Computed values

Within PBEsol, the point defect F(O) in ilmenite cadmium metastannate in R-3, rhombohedral (1 in 24) is found to have a substitution energy E_sub of -0.47 eV.

The point defect Li(Mg) in cubic Mg₂Sc₆O in Fm-3m, cubic (1 in 8) was studied in PBEsol, where its substitution energy E_sub equals 0.85 eV.

Within LDA, the point defect Se(P) (site 3 of 5) in orthorhombic In₅GaP₅Sb in Pmm2, orthorhombic (1 in 20) (remark: doubtful: it includes the strain energy of another functional's geometry) is found to have a substitution energy E_sub of 0.04 eV.

Within r2SCAN+D3(BJ), the point defect Rb(Cs) in tetragonal Cs₂VCl₄Br₂ in I4/mmm, tetragonal (1 in 8) (remark: doubtful: the reference from which the result counts may be unsound) is found to have a substitution energy E_sub of -0.37 eV.

The point defect Ga(Zn) in hexagonal SrPtZn in P6₃/mmc, hexagonal (1 in 8) was studied in PET-MAD-S 1.6 (machine-learned potential), where its substitution energy E_sub equals -0.43 eV.

Within HSE06+D3(BJ), Br substituting for Se (3-fold site) in Sb8Se3 in C2/m (1 in 9) is found to have a substitution energy E_sub of 0.15 eV.

Within PBEsol, Ge substituting for Ga in Ir2Ni5Ga in Fmmm (1 in 4) is found to have a substitution energy E_sub of 0.19 eV.

The point defect Fe(Cu) in tetragonal Ir₄CuAl₅ in P4/mmm, tetragonal (1 in 4) was studied in r2SCAN+rVV10 (remark: doubtful), where its substitution energy E_sub equals -0.23 eV.

Within r²SCAN, the point defect Sr(Sc) in tetragonal ScAl₄N₅ in I-4m2, tetragonal (1 in 5) is found to have a substitution energy E_sub of 5.42 eV.

The point defect N(C) (next to 4 Si) in orthorhombic Ti₂Si₃C₅ in Imm2, orthorhombic (1 in 25) was studied in MACE-MPA-0 (machine-learned potential), where its substitution energy E_sub equals -2.28 eV.

Within PBEsol, the point defect Sn(Ge) in orthorhombic FeGaGe in Fddd, orthorhombic (1 in 12) is found to have a substitution energy E_sub of 0.37 eV.

Within r²SCAN, Si substituting for Ga in In3GaBi4 in P-43m (1 in 4) is found to have a substitution energy E_sub of 1.07 eV.

Within r2SCAN+D3(BJ), the point defect Hg(Tl) in rhombohedral SrTl₂O₂ in R-3m, rhombohedral (1 in 14) is found to have a substitution energy E_sub of 1.49 eV.

Within r2SCAN+D4, the point defect In(Al) (site 1 of 6) in monoclinic Al₂AsSb in Pm, monoclinic (1 in 12) (remark: doubtful: it includes the strain energy of another functional's geometry) is found to have a substitution energy E_sub of 0.40 eV.

Within BEEF-vdW, the point defect Al(Ge) (site 5 of 8) in monoclinic Sn₃Ge₈Si₃ in Cm, monoclinic (1 in 16) (remark: doubtful: it includes the strain energy of another functional's geometry) is found to have a substitution energy E_sub of 0.03 eV.

Within PBEsol, the point defect Pb(Mg) in orthorhombic BaMgAg in Pnma, orthorhombic (1 in 8) is found to have a substitution energy E_sub of -0.67 eV.

Within r²SCAN, the point defect Ni(Cu) (6-fold site) in hexagonal SrPtCu₄ in P-6m2, hexagonal (1 in 24) is found to have a substitution energy E_sub of 0.31 eV.

Within MACE-MPA-0 (machine-learned potential), the point defect La(Ba) (12-fold site) in tI32-BaGe₃ (1 in 8) is found to have a substitution energy E_sub of -0.52 eV.

Within r²SCAN, the point defect Rh(Au) in B11 TiAu (1 in 16) is found to have a substitution energy E_sub of -0.15 eV.

Sr substituting for K in K2CdO2 in Pbcn (1 in 16) was studied in HSE06, where its substitution energy E_sub equals -1.06 eV.

The point defect Cd(Al) in tetragonal CaGa₃Al in I4mm, tetragonal (1 in 9) was studied in optB88-vdW (remark: doubtful: it includes the strain energy of another functional's geometry), where its substitution energy E_sub equals 0.31 eV.

Within r²SCAN, the point defect Pd(Cu) in tetragonal ScNiCu in I4mm, tetragonal (1 in 9) is found to have a substitution energy E_sub of -0.75 eV.

The point defect Sn(In) (site 5 of 5) in monoclinic In₇GaTe₈ in C2, monoclinic (1 in 14) was studied in r²SCAN, where its substitution energy E_sub equals 1.09 eV.

Se substituting for Ti in ilmenite-type ZnTiO3 in R-3 (1 in 8) was studied in MACE-MPA-0 (machine-learned potential), where its substitution energy E_sub equals 7.84 eV.